At the HSE06 level, substitutional F on the O site in amorphous In-Zn-O (In:Zn = 1:5) (4-fold O site, pre-defect Zn–O distances 1.94/1.94/2.03/2.14 Å) (remark: a learned potential made the glass; not checked against measurements; one site in one model) shows a Fermi level, counted upwards from the conduction band minimum, at which the ion takes two electrons and parts into a neutral O vacancy and a distant ion (charge +1) of 0.76 eV.

According to HSE06 (relaxed in HSE06), fluorine incorporated in place of oxygen in an amorphous oxide of In, Ga and Zn in the atomic ratio 1:3:6 (3-fold O site, pre-defect distances 1.82/1.83 Å to Ga and 1.98 Å to Zn) (remark: a learned potential made the glass; not checked against measurements; one site in one model) has a Fermi level, counted upwards from the conduction band minimum, at which the ion takes two electrons and parts into a neutral O vacancy and a distant ion (charge +1) of -0.05 eV.

At the HSE06 (relaxed in HSE06) level, F on O's site in amorphous InGaZnO4 of low density (5.53 g/cm³) (at an O site originally bonded to Ga at 1.91 Å, Zn at 2.01 Å, Zn at 2.03 Å, Zn at 2.19 Å) (remark: a learned potential made the glass; not checked against measurements; one site in one model) shows a Fermi level, counted upwards from the conduction band minimum, at which the ion takes two electrons and parts into a neutral O vacancy and a distant ion (charge +1) of 0.44 eV.

At the HISS level, substitutional F on the O site in amorphous In-Ga-O (In:Ga = 1:5) (3-fold O site, pre-defect distances 1.87/1.94 Å to Ga and 2.16 Å to In) (remark: a learned potential made the glass; not checked against measurements; one site in one model) shows a Fermi level, counted upwards from the conduction band minimum, at which the ion takes two electrons and parts into a neutral O vacancy and a distant ion (charge +1) of 0.07 eV.

According to r2SCAN, F on O's site in amorphous In-Ga-Zn oxide (In:Ga:Zn = 2:3:1) (at an O site originally bonded to Ga at 1.83 Å, In at 2.01 Å, In at 2.33 Å) (remark: a learned potential made the glass; not checked against measurements; one site in one model) has a Fermi level, counted upwards from the conduction band minimum, at which the ion takes two electrons and parts into a neutral O vacancy and a distant ion (charge +1) of -0.02 eV.

At the DD-PBE0 level, substitutional Cl on the O site in amorphous In-Ga-O (In:Ga = 1:2) (site-averaged) (remark: a learned potential made the glass; not checked against measurements) shows a Fermi level, counted upwards from the conduction band minimum, at which the ion takes two electrons and parts into a neutral O vacancy and a distant ion (charge +1) of 0.06 eV.

According to DD-PBE0, substitutional Cl on the O site in amorphous In-Zn-O (In:Zn = 1:3) (O site, d(O–Zn) = 1.95, 1.98, 2.01 Å and d(O–In) = 2.22 Å in the defect-free cell) (remark: a learned potential made the glass; not checked against measurements; one site in one model) has a Fermi level, counted upwards from the conduction band minimum, at which the ion takes two electrons and parts into a neutral O vacancy and a distant ion (charge +1) of 0.68 eV.

At the HSE06 level, substitutional F on the O site in amorphous Ga-Zn-O (Ga:Zn = 2:1) (mean value from 6 sites with 3 Ga surrounding the replaced O) (remark: a learned potential made the glass; not checked against measurements) shows a Fermi level, counted upwards from the conduction band minimum, at which the ion takes two electrons and parts into a neutral O vacancy and a distant ion (charge +1) of 0.15 eV.

According to HSE06 (relaxed in HSE06), substitutional F on the O site in amorphous In-Zn-O (In:Zn = 5:1) (4-fold O site, pre-defect In–O distances 2.08/2.13/2.17/2.27 Å) (remark: a learned potential made the glass; not checked against measurements; one site in one model; includes a lasting rearrangement of the glass) has a Fermi level, counted upwards from the conduction band minimum, at which the ion takes two electrons and parts into a neutral O vacancy and a distant ion (charge +1) of 0.92 eV.

According to HSE06 (relaxed in HSE06), chlorine incorporated in place of oxygen in an amorphous oxide of In, Ga and Zn in the atomic ratio 3:2:1 (nearest neighbors of the original O atom: Ga (1.89 Å), Zn (1.94 Å), In (2.18 Å), In (2.49 Å)) (remark: a learned potential made the glass; not checked against measurements; one site in one model; includes a lasting rearrangement of the glass) has a Fermi level, counted upwards from the conduction band minimum, at which the ion takes two electrons and parts into a neutral O vacancy and a distant ion (charge +1) of 0.68 eV.

At the HSE06 (relaxed in HSE06) level, substitutional F on the O site in amorphous In-Zn-O (In:Zn = 1:2) (site: O, original bond lengths: O–Zn 2.02 and 2.04 Å, O–In 2.09 and 2.16 Å) (remark: a learned potential made the glass; not checked against measurements; one site in one model) shows a Fermi level, counted upwards from the conduction band minimum, at which the ion takes two electrons and parts into a neutral O vacancy and a distant ion (charge +1) of 0.69 eV.